Computed values

Q: What does rev-vdW-DF2 give for Al(CH3)3_ad on the IrAl(110) facet terminated by both Al and Ir and already bearing CH3 at a surface density of 7.8 nm⁻² (1.02 nm² surface supercell) (remark: an adsorbed state may be short-lived)?
A: The Al-C bond length within the adsorbate is 1.97 Å.

Task: estimate the HSE06 on r2SCAN+rVV10 geometries result for V-doped 2H-MoSe2 (P63/mmc) with 4.17% of Mo sites substituted (6.7×10²⁰ cm⁻³) (ordered uncharged dopants in a bulk layered crystal, r2SCAN+rVV10-optimized lattice of the undoped material, spin-orbit effects ignored) (remark: not checked against measurements).
Answer: number of free holes per dopant 1 and calculated band gap of the undoped host 1.388 eV

Task: estimate the r2SCAN result for a Ga atom (bonded to 4 O; 3.77 Å from the defect) at an O vacancy (charge +2; the missing O was bonded to 3 In and 1 Ga; nearest metals In at 2.1 Å, Ga at 2.4 Å, In at 2.5 Å, In at 2.7 Å and Ga at 3.3 Å) in amorphous In-Ga-O with In:Ga = 3:1 (remark: such values missed their lab check; a learned potential made the glass; the sign means little, as η is near 1).
Answer: quadrupole coupling C_Q of ⁷¹Ga -6.0 MHz and field-gradient asymmetry η 0.92

Q: What does r2SCAN give for a Zn atom (bonded to 4 O; 3.70 Å from the defect) at an O vacancy holding one H (charge -1; as H on metal; the missing O was bonded to 4 Zn; nearest metals Zn at 1.7 Å, Zn at 2.0 Å, Zn at 2.3 Å, Zn at 2.7 Å and Zn at 3.3 Å) in amorphous Ga-Zn-O with Ga:Zn = 1:2 (remark: such values missed their lab check; a learned potential made the glass; it may ionize in a larger cell; metals trap two of the electrons, and in HSE06 such forms are almost never as stable as charge +1; includes a lasting rearrangement of the glass)?
A: The quadrupole coupling C_Q of ⁶⁷Zn is 28.9 MHz and the field-gradient asymmetry η is 0.73.

Task: estimate the r2SCAN result for an H atom (neighbours In at 1.89 Å (which has 5 O), In at 1.98 Å (5 O); nearest O at 2.74 and 2.77 Å) at an O vacancy holding one H (charge +1; as H on metal; the missing O was bonded to 4 In; nearest metals In at 2.3 Å, In at 2.4 Å, In at 2.5 Å, In at 2.6 Å and In at 3.5 Å) in In2O3 in the amorphous phase (remark: such values missed their lab check, which had only other elements; a learned potential made the glass).
Answer: quadrupole coupling C_Q of ²H 0.060 MHz and field-gradient asymmetry η 0.07

Q: What does G0W0@ωB97X-D3(BJ)//ωB97X-D3(BJ) give for gaseous NiCl2(thf) (name: dichloro(tetrahydrofuran)nickel) (remark: not checked against measurements)?
A: The binding energy of occupied level 43 (counted from the highest, with levels of like energy grouped) is 33.2 eV.

Task: estimate the HSE06 result for O interstitial near the interface of SiO2 and Si0.75Ge0.25(110) strained to Si (d = 1.8 Å from interface 1 into Si0.75Ge0.25, q = 0: 2 Si neighbours, q = -2: 2 Si neighbours) (remark: one site in one model; shallow levels aren't counted).
Answer: stable charge across the gap of Si0.75Ge0.25 0.00 e

Q: What does transition-state theory on rev-vdW-DF2//r2SCAN+rVV10 give for the etch step (*Si)2SiI2 → the surface without it + SiI2(g) (SiI2 leaving; once the site has reacted with 1 HI) on (111)-oriented silicon in which every top surface atom carries one H atom (1.15 nm² supercell) (remark: r2SCAN+rVV10 missed its lab check on barriers; the products lie above the transition state; the saddle may be that of another motion)?
A: The log10 of the rate constant of crossing the barrier in s⁻¹ (25 °C) is -20.0, the log10 of the rate constant of crossing the barrier in s⁻¹ (250 °C) is -5.4 and the log10 of the rate constant of crossing the barrier in s⁻¹ (600 °C) is 2.4.

Q: What does r2SCAN on r2SCAN+rVV10 geometries give for a C atom (bonded to H and 2 C; one of 3 alike) of intact adsorbed pyridine on dimerized (100) surface of Si0.5Ge0.5 with (2×1) periodicity and one chlorine atom adsorbed on each dimer atom (adsorbed at a surface density of 0.82 × 10¹⁴ per cm²) (remark: one random arrangement of the alloy; a bond of the surface opens)?
A: The Bader charge of C (ground state) is 0.13 e and the range of the initial-state C 1s shifts over the like atoms (highest less lowest) is 0.34 eV.

Task: estimate the r2SCAN result for the (311) surface of C in Fd-3m (18.2 Å slab, relaxed in the 1×1 cell, cut between atomic planes 0.80 Å apart, for the C atom 0.91 Å below the outermost atom).
Answer: outward displacement from the bulk site 0.06 Å, lateral displacement from the bulk site 0.04 Å, Bader charge 0.04 e and shortest C-C distance 1.49 Å

Task: estimate the LC-ωPBE-D3(BJ)/SMD//B3LYP-D4 result for the aqueous cleavage of the Si-Si bond of SiF-Si at a corner of a ten-atom cage cut from silicon and capped with H, as on a (111) face (a cluster model of silicon) by water (helped by NH3) (plus 3 explicit H2O, etchant conc. 1 M, proceeding associatively) (remark: this method missed its lab check; the change with temperature is unreliable).
Answer: log10 of the Eyring rate per bond in s⁻¹ (80 °C, 1 mol/L of etchant) 2.0

Task: estimate the r2SCAN result for a Ga atom (neighbours O at 1.80 and 1.83 Å; H at 1.90 Å; nearest metal Zn at 2.83 Å; 1.9 Å from the defect) with the most spin in its sphere at an O vacancy holding one H (charge 0; as H on metal; the missing O was bonded to 2 Ga and 1 Zn; nearest metals Ga at 2.1 Å, Ga at 2.5 Å, Zn at 2.7 Å, Ga at 3.4 Å and In at 3.4 Å) in amorphous InGaZnO4 of low density (5.24 g/cm³) (remark: not checked against measurements; a learned potential made the glass; this method's Ga and In couplings were 30 to 70% too small in two measured radicals; the isotropic part lacks core polarization; this form is never the stable one in HSE06).
Answer: isotropic ⁶⁹Ga hyperfine coupling 3346 MHz, principal ⁶⁹Ga hyperfine value (smallest in size) 3269 MHz, principal ⁶⁹Ga hyperfine value (middle in size) 3271 MHz and principal ⁶⁹Ga hyperfine value (largest in size) 3497 MHz

Task: estimate the r2SCAN result for an O atom (bonded to 1 In, 1 Ga and 1 Zn; 2.54 Å from the defect) at interstitial H (charge -1; as a hydroxyl; nearest metals Zn at 2.3 Å, Zn at 2.5 Å, Ga at 2.6 Å, Ga at 2.6 Å and Zn at 2.7 Å) in a-InGaZnO (In:Ga:Zn = 1:3:6) (remark: not checked against measurements; a learned potential made the glass; it may ionize in a larger cell; metals trap two of the electrons, and in HSE06 such forms are almost never as stable as charge +1; without the cell's charged background, about 0.2 eV higher per unit of positive charge; with the core hole its sign may differ).
Answer: initial-state O 1s binding-energy shift (relative to its element's mean in the defect-free film) -0.10 eV and initial-state O 1s binding-energy shift (relative to the same atom without the defect) -0.01 eV

Q: What does rev-vdW-DF2//r2SCAN+rVV10 give for the reaction Hf(acnac)* + 3 F* → Hf vacancy + HfF3(acnac)(g) (acnac = 4-iminopent-2-en-2-olate) at a top Hf atom (originally bonded to 6 F; already out on the surface, 6.3 Å from its lattice site) on fluorinated (-111) surface of monoclinic HfO2 with 18.3 F atoms per nm² (surface: rebuilt, cell area: 1.31 nm²) (remark: not checked against measurements; the surface has many rebuilt forms, and lower ones may exist; the surface is metastable, as it has a lower form)?
A: The desorption energy of the etch product is 2.37 eV.

Task: estimate the r2SCAN+rVV10 result for h-BN-like bulk Al0.75Sc0.25N (layers kept flat) with 8.33% cation-site Be and 8.33% anion-site O substitution (zero external stress, random alloy modelled by one Al32Sc12Be4N44O4 SQS).
Answer: mean Bader charge of Al 2.52 e, mean Bader charge of Be 1.75 e, mean Bader charge of Sc 1.89 e, mean Bader charge of N -2.35 e and mean Bader charge of O -1.68 e

Q: What does r2SCAN give for the Al_La–Hf_La center in hexagonal lanthanum oxide (charge +1, atom: Al with 4 O at 1.77 to 1.81 Å, part of the defect)?
A: The Bader charge of Al (ground state) is 2.46 e.

Task: estimate the RPBE on rescaled rev-vdW-DF2 geometries result for the Co/Si-terminated (110) face of CoSi2 with one magnesium atom substituted at a top-layer cobalt site (magnesium relaxes away from the ideal site) (remark: the same calculation in rev-vdW-DF2 missed its lab check on pure metals).
Answer: substitution energy (Mg taken from solid Mg, Co returned to ferromagnetic solid Co) 0.76 eV and segregation energy (from the like site 3.8 Å deep, negative if this site is favored) -2.35 eV

Q: What does r2SCAN molecular dynamics give for the recoil ejection of HfF from the surface of m-HfO2(-111) fluorinated to 18.3 F atoms/nm² (single-trajectory MD, 12.42 eV recoil of the whole HfF group along the outward surface normal, 4 Hf-O and 4 Hf-F bonds to the surface, Hf 2.02 Å below the highest atom, 1.31 nm² cell, 0 K) (remark: may be off, as the trajectory didn't conserve energy well)?
A: The gain in potential energy (at 139.06 fs) is 6.98 eV, the gain in potential energy (at 168.37 fs) is 7.30 eV, the gain in potential energy (at 198.37 fs) is 7.32 eV, the gain in potential energy (at 225.37 fs) is 7.51 eV, the gain in potential energy (at 258.37 fs) is 7.20 eV and the gain in potential energy (at 292.86 fs) is 7.70 eV.

Task: estimate the r2SCAN on HSE06 geometries result for a sulfur atom occupying a carbon lattice site neighboring a vanadium atom occupying a silicon lattice site in 4H-silicon carbide (4H polytype, charge 0, spin 3/2, on the quasi-cubic site of C and the quasi-cubic site of Si, about Cs symmetry, nucleus: C with 3 Si at 1.81 to 1.83 Å and 1 V at 2.04 Å, 2.04 Å from the atom with the most spin, mean of 2 alike).
Answer: net spin on the atom (in its Voronoi cell) 0.043 electrons

Task: estimate the r2SCAN with HSE06 band edges result for Pd_i in anosovite-type tantalum(V) nitride (with Δμ_Pd = -0.16 eV relative to the elemental phase) (remark: a lower state may be missing; not checked against measurements).
Answer: formation energy with Fermi level at valence band top (charge +4) -1.11 eV, formation energy with Fermi level at valence band top (charge +3) -0.76 eV, formation energy with Fermi level at valence band top (charge +2) -1.19 eV, formation energy with Fermi level at valence band top (charge +1) 0.13 eV, formation energy with Fermi level at valence band top (charge 0) 1.46 eV and formation energy with Fermi level in mid gap 1.08 eV

Q: What does r2SCAN+rVV10 give for the band of the bend of OH bonded to Si and Sn (one mode per cell) at the reacting site before the step Sn-O-H* + HfCl4 → Sn-O-HfCl3* + HCl (earlier: SnCl4 binds at O-H and loses Cl as HCl, then H2O replaces the grafted group's Cl with OH, releasing HCl (three times)) on OH-terminated α-cristobalite SiO2(101) with 4.9 single Si-OH groups per nm² (1.6 nm² supercell) (remark: not checked against measurements)?
A: The infrared intensity (per cell, field normal to the surface) is 2.7 km/mol.

Q: What does RPBE//r2SCAN+rVV10 give for the ligand transfer F* + SnCl4 → Cl* + SnFCl3, which hands Cl to a top In atom (originally bonded to 6 F) on InF3(01-12) surface (surface unit cell of 1.17 nm²) (remark: r2SCAN+rVV10 missed its lab check on barriers; a higher saddle may lie on the way; a lower path may exist; the barrier may be largely the molecule's release from another site; the saddle may be that of another motion)?
A: The activation barrier (from the adsorbed state) is 0.17 eV, the transition-state energy (relative to the separated reactants) is 0.49 eV and the reverse barrier (from the adsorbed products) is 0.10 eV.

Task: estimate the r2SCAN+rVV10 result for a short-circuited TiN(111)/HfO2(001)/TiN(111) capacitor with a polar Pca2_1 film and Ti-terminated electrodes (8 cation planes thick, rock-salt TiN strained to fit the film, abrupt single-domain model, polarization counted from cubic fluorite, with 1 O added for each outermost cation at its top interface, polarized away from the top interface, at the interface that the polarization points away from) (remark: not checked against measurements).
Answer: distance from the film's outermost cations to the electrode's first plane 2.84 Å, buckling of the electrode's first plane 0.39 Å, Bader charge of the nearer half of the electrode 12.12 e/nm², mean Bader charge of the film's outermost O -1.31 e and greatest height of the film's O beyond its outermost cations 1.81 Å

Task: estimate the r2SCAN result for Al_i in trinickel silicide in Pm-3m, no. 221 (remark: not checked against measurements; a lower, disordered structure isn't counted; it pushes an atom of Ni off its site).
Answer: solution energy (against bulk Al) 3.01 eV

Q: What does HSE06 on r2SCAN+rVV10 geometries give for 2H-MoSe2 (space group P63/mmc) with Re replacing 4.17% of the Mo atoms (6.7×10²⁰ cm⁻³) (ordered uncharged dopants in a bulk layered crystal, r2SCAN+rVV10-optimized lattice of the undoped material, spin-orbit effects ignored) (remark: not checked against measurements; the sampled k-points may miss some valleys)?
A: The Fermi level above the conduction band edge (undoped host with as many electrons in jellium) is 0.145 eV.

Q: What does r2SCAN+rVV10 give for the etch step *Ga + *AsH2 + HCl(g) → *Ga-Cl + AsH3(g) (HCl turning AsH2 into AsH3; once the site has reacted with 2 HCl) on bare GaAs(110) slab (1.35 nm² supercell)?
A: The zero-point correction to the activation barrier (from the adsorbed state) is -0.07 eV, the zero-point correction to the transition-state energy (relative to the separated reactants) is -0.05 eV, the zero-point correction to the adsorption energy before reaction is 0.03 eV and the zero-point correction to the reaction energy (from the separated reactants to the separated products) is 0.00 eV.

Q: What does RPBE give for Zr in P63/mmc (in shear on (10-10) along [-12-10], other stresses relaxed) (remark: the same calculation in r2SCAN missed its lab check)?
A: The ideal shear strength (first peak of the true stress) is 2.38 GPa.

Q: What does LAK ΔSCF on r2SCAN geometries give for an O atom (bonded to 1 W at 2.10 Å and 2 Hf at 2.13 to 2.17 Å; 2.5 Å from the defect's centre; 2.2 Å into the monoclinic HfO2(010) from the electrode's outer plane) at an O vacancy (3.9 Å into the monoclinic HfO2(010) from the electrode's outer plane) in a stack of monoclinic HfO2(010) between W(110) electrodes with 5.6 more O per nm² (remark: atoms' shifts narrowly missed their lab check; one small model of the interface; includes a wider rearrangement of the stack; the shift's zero is unsure by a few tenths of an eV)?
A: The core-level O 1s binding-energy shift (relative to the mean line 3 to 5.5 Å from the metal in the monoclinic HfO2(010) without the defect) is -1.06 eV.

Task: estimate the ωB97M-V/C-PCM//B3LYP-D4 result for cleavage of the Si–C bond in Si(OH)3-CH3, a molecular model of low-k organosilicate glass, by the F⁻ ion in water (+4 explicit H2O, [etchant] = 1 mol/L, alternative to the lowest-barrier path, dissociative) (remark: this method missed its lab check; rough, as a constrained structure stands in for a saddle).
Answer: Gibbs energy barrier at 25 °C (largest rise from the reactants or any minimum reached first) 197.6 kJ/mol

Task: estimate the rev-vdW-DF2 result for dissociation of adsorbed MoO2Br2 into MoOBr2* and O* on Si-terminated MoSi2(112) (tetragonal phase) bearing 6.5 CH3 per nm² (1.24 nm² surface supercell) (remark: this method missed its lab check on clean surfaces' barriers; the layer has a lower arrangement that the search missed; the saddle has no imaginary mode on a rigid slab; the surface itself rearranges; the layer rearranges into a higher form than its reference, and a lower one may exist; may include a further rebuilding of the surface).
Answer: energy of the transition state relative to the gas-phase reactant -1.15 eV and energy of the transition state less that on the clean surface, both relative to the gas 1.62 eV

Task: estimate the PBEsol result for diffusion of the pair of substitutional S and a vacancy on Si sites along the coincidence interface of tetragonal MoSi2(110) with Ti-terminated TiN(111) (matched at 4:9 surface cells, rotated by 0.1°, TiN strained by 0.9% and 0.6%) (remark: the same calculation in r2SCAN missed its lab check; an idealized interface).
Answer: segregation energy from the same defect in bulk MoSi2 (negative if bound) -1.73 eV

Q: What does r2SCAN give for the S_O–Ga_i center in beta-gallium oxide (lowest-energy configuration for each charge state) (remark: not checked against measurements)?
A: The lowest principal value of the elastic dipole (positive if it expands the crystal) (charge +1, Fermi level at the valence band top) is 32.4 eV, the middle principal value of the elastic dipole (positive if it expands the crystal) (charge +1, Fermi level at the valence band top) is 36.5 eV and the highest principal value of the elastic dipole (positive if it expands the crystal) (charge +1, Fermi level at the valence band top) is 45.7 eV.